DFT results

formula	case	method	remark	F–Si(surf) bond length [angstrom]	vertical distance above the highest heavy atom of the adsorbate-free surface [angstrom]
Si(100)-(2×1), with one H on each dimer atom	F atom (bonded to Si of the surface; one of 3 alike) of reacted ClF3 (split into Cl (on Si) and 3 × F (on Si)), coverage 0.85 per nm²	r²SCAN+rVV10	other products may be lower	1.60	0.6